DFT results

Crystal & Case & Theory & Remark & Energy change from the bare film (per O replaced by 2 F, taking up HF and giving off H2O, negative if favorable) [eV] \\
\hline
a free-standing (100) film of 6 cation layers cut from non-polar orthorhombic (Pbcn) ZrO2 & indexed on a 5.0 × 5.6 × 5.2 Å cell, with 1 × (O replaced by 2 F) on each face per 29 Å² cell & PBEsol on r2SCAN+rVV10 geometries & not checked against measurements; the Pbcn crystal isn't quite a minimum; the bare film is only metastable & -2.776 \\